crystal & space group & case & functional & remark & result & experimental value \\
\hline
monoclinic Cu$_2$PdPt(010) surface & C2/m & 6.8 Å film & EAM (force field) & - & γ$_{surf}$ 2.17 J/m² & - \\
tetragonal tungsten disilicide(001) surface & - & 7.8 Å film & GGA-PBEsol & - & γ$_{surf}$ 2.76 J/m² & - \\
hexagonal SnGaIn$_2$Ti$_{12}$ & P-6m2 & - & GGA-PBEsol & - & electronic DOS in a window of about ±0.4 eV centered on the Fermi energy 1.144 states/eV per atom; Hill shear modulus 46.90 GPa; Young's modulus E in the Hill approximation 124.8 GPa; elastic modulus C$_{11}$ 184.5 GPa; elastic modulus C$_{12}$ 103.6 GPa; elastic modulus C$_{13}$ 73.06 GPa & - \\
W4S7Se & P3m1 & I substituting for S (site 1 of 7), 1 in 28 & MACE-MPA-0+D3(BJ) (machine-learned potential) & - & energy of substitution 1.67 eV & - \\
beta-Si3N4 & P63/m & C substituting for N (site 2 of 2), 1 in 16 & SevenNet-l3i5 (machine-learned potential) & - & energy of substitution 3.63 eV & - \\
monoclinic CoRuSi$_2$ & P2$_1$ & - & GGA-PBEsol & - & magnetization M 0.19 Bohr magnetons per atom & - \\
trigonal In$_2$PSb & P3m1 & neutral P antisite on the In site (next to 1 P and 3 Sb), 36-atom cell & r²SCAN & - & mean outward displacement of first-shell atoms from the defect site -0.069 Å; max. displacement of host atoms 0.173 Å & - \\
tetragonal Co$_2$CeSi$_2$ & I4/mmm & La-for-Ce substitution, 1 in 5 & GGA-PBEsol & - & energy of substitution 0.21 eV & - \\
CoFe & - & (110)-cut slab, about 10 Å thick, with Mn for the outermost Co & r²SCAN & - & calculated bandgap energy 0.00 eV & - \\
wurtzite boron phosphide(10-10) surface & P6$_3$mc & 5.5 Å film & HSE & - & calculated bandgap energy 1.70 eV & bulk BP (adamantine, F-43m): band gap 2.0 eV (300 K) \\
rhombohedral Cd$_8$Te$_3$SSe$_4$ & R3m & - & GGA-PBEsol & doubtful: the gap is so narrow that the bands may be inverted & hole effective mass m$_h$* harmonically averaged over directions 0.110 m_0 & - \\
monoclinic Sb$_4$SeTe$_5$ & P2/m & 2D slab, 2 layers & r²SCAN & - & calculated bandgap energy 0.52 eV & - \\
Hg3Zn2SeTe4 & Cm & (010) surface, 6.7 Å film & r²SCAN & - & conduction band minimum below the vacuum level 4.08 eV & - \\
orthorhombic W$_2$S$_3$Te & Pmn2$_1$ & 2D slab, 1 layer & LDA & doubtful & conduction band minimum below the vacuum level 3.40 eV & - \\
cubic palladium & Fm-3m & - & EAM (force field) & - & Hill shear modulus 49.38 GPa; Young's modulus E in the Hill approximation 136.6 GPa; elastic modulus C$_{11}$ 232.8 GPa; elastic modulus C$_{12}$ 175.7 GPa; elastic modulus C$_{44}$ 71.29 GPa; Poisson's ratio ν$_H$ in the Hill approximation 0.383 & shear modulus 43 GPa (polycrystal), Young's modulus 121 GPa (isotropic mean value), C11 227.1 GPa (single crystal, 300 K), C12 176 GPa (cubic, single crystal), C44 71.7 GPa (single crystal), Poisson's ratio 0.39 (fcc, 298 K, annealed) \\
fluorite-type cobalt disilicide(111) surface & Fm-3m & 9.2 Å film & GGA-PBE & - & electronic DOS in a window of about ±0.2 eV centered on the Fermi energy 0.686 states/eV per atom & - \\